According to hybrid DFT (HSE06), a pair made of magnesium on the aluminum site and a hydrogen interstitial in corundum (Al2O3) (charge +2, spin 1, about C1 symmetry, nucleus: Al with 6 O at 1.83 to 2.01 Å, 1.99 Å from the atom with the most spin) has a ²⁷Al quadrupolar coupling constant of 5.54 MHz, an asymmetry parameter of the electric-field-gradient (EFG) tensor of 0.23, an atomic spin population (Voronoi partitioning) of -0.010 electrons, a PAW-sphere s spin population of the atom of -0.003 electrons, a p-orbital spin population in the atom's PAW sphere of -0.006 electrons and a Nd↑ − Nd↓ in the atom's PAW sphere of -0.003 electrons.